{"compound": "PbSiO4", "space_group": "I-4", "method": "HSE06", "ρ [g/cm³]": 4.464, "average distance from each atom to its closest neighbor [Å]": 1.695, "lattice parameter along the a axis [Å]": 5.355, "lattice constant c [Å]": 7.764, "average nearest-neighbor distance at the 4-coordinate Pb site [Å]": 2.030}
{"compound": "orthorhombic YSc4InN6", "space_group": "Pmmm", "method": "LDA", "E_f [eV/atom]": -1.9}
{"compound": "tetragonal ordered Sn0.375Ge0.625", "space_group": "P-4m2", "system": "-0.75% (110) biaxial strain", "method": "PET-MAD-S 1.6 (machine-learned potential)", "E(ε) − E(0) [meV per atom]": 0.795, "average in-plane stress (σ_xx + σ_yy)/2 (tensile > 0) [GPa]": -0.592}
{"compound": "tetragonal Fe4Ir", "space_group": "I4/m", "system": "+2% uniaxial strain parallel to [110]", "method": "SevenNet-0 (machine-learned potential)", "lowest Γ-point phonon frequency excluding acoustic modes (imaginary reported as negative) [cm⁻¹]": 112.0}
{"compound": "trigonal NaKPdC2", "space_group": "P3m1", "method": "PBEsol", "E_f [eV/atom]": 0.1}
{"compound": "rhombohedral Cu2SnBr6", "space_group": "R-3", "system": "at p = 2 GPa", "method": "PET-MAD-S 1.6+D3(BJ) (machine-learned potential)", "lowest Γ-point phonon frequency excluding acoustic modes (imaginary reported as negative) [cm⁻¹]": 36.79}
{"compound": "Ca3SnS4", "space_group": "Pmmm", "system": "on the lattice of Ca3GeS4", "method": "HISS", "theoretical smallest direct gap [eV]": 0.728}
{"compound": "ScRu2GeP", "space_group": "I4mm", "method": "PBEsol", "atomic volume [Å3/atom]": 16}
{"compound": "rhombohedral MgHgZn3S5", "space_group": "R3m", "method": "r2SCAN", "atomic volume [Å3/atom]": 21}
{"compound": "KNaS", "space_group": "P4/nmm", "method": "MS0", "atomic volume [Å3/atom]": 26}
{"compound": "cubic cadmium polonide", "space_group": "F-43m", "method": "r²SCANh", "theoretical band-gap energy [eV]": 0.4}
{"compound": "orthorhombic BeCdSeTe", "space_group": "Pmm2", "system": "+0.5% (100) biaxial strain", "method": "HISS", "atomic volume [Å3/atom]": 25}
{"compound": "monoclinic KNa2TlBrCl3", "space_group": "Pm", "method": "HSE06", "maximum zone-centre phonon frequency ω_max of the modelled cell [cm⁻¹]": 165.6, "formation energy referenced to the P2/m phases of KNa2TlCl4 and KNa2TlBr4 [meV per atom]": 3.169}
{"compound": "Hg5S2Se2Te", "space_group": "I-4m2", "method": "r2SCAN", "E_f [eV/atom]": -0.2}
{"compound": "tetragonal Li2HgSnTe4", "space_group": "I-42m", "method": "r2SCAN", "lowest Γ-point phonon frequency excluding acoustic modes (imaginary reported as negative) [cm⁻¹]": 31.94, "lattice contribution to the c-axis thermal conductivity at 300 K [W m⁻¹ K⁻¹]": 1.205, "direction-averaged lattice contribution to the thermal conductivity at 300 K with every element isotopically pure [W m⁻¹ K⁻¹]": 1.667}
{"compound": "trigonal Sc3InAl2N6", "space_group": "P-3m1", "method": "vdW-DF2", "atomic volume [Å3/atom]": 11}
{"compound": "trigonal zinc orthosilicate", "space_group": "P-3m1", "method": "PBEsol", "ε(0)": 13, "observed": "Zn2SiO4 (willemite, R-3): static permittivity = 6.5 (ceramic, microwave frequency, up to 97% dense, sintered at 1340 C)"}
{"compound": "rhombohedral HfMoC2", "space_group": "R3m", "method": "HSE12s", "atomic volume [Å3/atom]": 11}
{"compound": "monoclinic CaHfGeO5", "space_group": "C2/c", "system": "+3% biaxial strain parallel to (001), zero out-of-plane strain", "method": "AM05", "theoretical smallest direct gap [eV]": 3.678}
{"compound": "orthorhombic InGa3As2Sb2", "space_group": "Amm2", "system": "at p = 2 GPa", "method": "HSE06", "theoretical band-gap energy [eV]": 0.4}
{"compound": "trigonal Ca2YS3", "space_group": "P-3m1", "method": "PBEsol", "E_f [eV/atom]": -2.2}
{"compound": "cubic Hf3SnO8", "space_group": "P-43m", "method": "PBEsol", "remark": "without LO-TO splitting", "highest phonon wavenumber at q = 0 (without LO–TO splitting) [cm⁻¹]": 713}
{"compound": "trigonal Fe2Zn3", "space_group": "P-3m1", "method": "PBEsol", "atomic volume [Å3/atom]": 14}
{"compound": "tetragonal Ni5Cu", "space_group": "P4/mmm", "system": "same cell size and shape as Ni5Ag", "method": "PBEsol", "net magnetic moment μ [μB per atom]": 0.5}